r2SCAN with a full core hole gives the O atom (of those within 4 Å) whose 1s level changes most at an O vacancy (charge 0) in amorphous 2:1:2 indium-gallium-zinc oxide (remark: such values missed their lab check; a learned potential made the glass; some sites may ionize in a larger cell; some sites include a lasting rearrangement of the glass) a shift of the centroid of the O K-edge absorption (relative to the same atom without the defect, mean over the 3 sites where it's bonded to 1 In and 2 Ga) of -0.06 eV.

LAK with a full core hole on r2SCAN geometries predicts that the O atom (of those within 4 Å) whose 1s level changes most at an O vacancy (charge +2) in amorphous In-Ga oxide (In:Ga = 1:1) (remark: such values missed their lab check; a learned potential made the glass; some sites aren't minima in HSE06; some sites include a lasting rearrangement of the glass) has a shift of the centroid of the O K-edge absorption (relative to the same atom without the defect, mean over the 3 sites where it's bonded to 3 In) of -0.04 eV, a shift of the centroid of the O K-edge absorption (relative to the same atom without the defect, mean over the 9 sites where it's bonded to 3 In and 1 Ga) of -0.13 eV, a shift of the centroid of the O K-edge absorption (relative to the same atom without the defect, mean over the 3 sites where it's bonded to 4 In) of -0.12 eV and a shift of the centroid of the O K-edge absorption (relative to the same atom without the defect, mean over the 9 sites where it's bonded to 1 In and 2 Ga) of 0.05 eV.